First-principles data

crystal & symmetry & system & theory & result \\
\hline
Mg$_3$NbO$_5$ & I4mm & - & r2SCAN meta-GGA & net magnetic moment μ 0.00 μB per atom \\
MgInZrN$_3$ & P6$_3$mc & - & r2SCAN meta-GGA & formation enthalpy -1.00 eV per atom \\
CuCoInO4 & Imma & - & r²SCAN+U & maximum local magnetic moment 0.66 μ_B; magnetization 0.00 T; E(lowest non-FM order) − E(FM) -9 meV per magnetic atom \\
TaMoMn2 & Fm-3m & - & r2SCAN meta-GGA & elastic shear modulus 111 GPa; Young's modulus 293 GPa \\
HgTiO3 & R3c & (10-10) surface & r2SCAN meta-GGA & E$_{surf}$ 0.94 J m-2 \\
SnNbO$_3$F & Pna2$_1$ & - & HSE06 hybrid DFT & theoretical minimum vertical gap between the valence and conduction bands 4.08 eV; ρ$_{calc}$ 4.39 g/cm^3; formation energy with respect to competing phases 124 meV/atom \\
PmScSiO5 & P21/c & - & r2SCAN meta-GGA & average volume per atom 13.4 Å³ per atom \\
CuIn$_2$GeO$_6$ & C2/m & - & r2SCAN meta-GGA & formation enthalpy -1.44 eV per atom \\